Calculated properties

[PBE+D3(BJ)] AlB7As8 in P-6m2, no. 187: electron effective mass m* = 0.38 m_e
[PBEsol] InMnBr3 in R3m, no. 160 (remark: not the ground state; doubtful): electron effective mass m* = 1.39 m_e
[PW91] Li4PH in I41/a: electron effective mass m* = 0.35 m_e
[mBJ] SnC2O6 in C222: electron effective mass m* = 0.70 m_e
[LDA] RuFe3C4 in R3, no. 146, (11-20)-plane biaxial strain: -0.75% (remark: doubtful: the gap is so narrow that the bands may be inverted): electron effective mass m* = 1.30 m_e
[revPBE+D3(BJ)] sinoite (Si2N2O): electron effective mass m* = 0.47 m_e
[rev-vdW-DF2] ZrS2 in Pca21, +0.75% uniaxial strain along [100]: electron effective mass m* = 0.78 m_e
[PBE] Zn2NBr in Pnma, no. 62, (100)-plane biaxial strain: -1.2%: electron effective mass m* = 0.22 m_e
[MS2] InGaAlP3 in Imm2, no. 44 (remark: doubtful): electron effective mass m* = 0.17 m_e
[PBEsol] 21R-SiC in R3m, no. 160, strained +6.75% in shear between [0001] and [1-100] (remark: doubtful): electron effective mass m* = 0.44 m_e [experiment: unstrained SiC (α, P63mc): electron mass 0.6 m_e (averaged effective mass)]
[LDA] Pb3S2Se in P3m1, no. 156: electron effective mass m* = 0.36 m_e
[PBEsol+D3] ordered InP0.75As0.25 in Cm, no. 8 (remark: doubtful: the gap is so narrow that the bands may be inverted): electron effective mass m* = 0.03 m_e
[PBE+D3(BJ)] SrHgPI in Pmm2: electron effective mass m* = 0.29 m_e
[LDA] ScGa2PO7 in Cm, no. 8, +1.5% strain along [010], no Poisson relaxation: electron effective mass m* = 0.46 m_e
[PBEsol] ScBiSb2Te6, sheet (remark: doubtful): electron effective mass m* = 0.25 m_e
[PBE] ordered Mg0.25Cd0.25Zn0.5O in P3m1, no. 156: electron effective mass m* = 0.15 m_e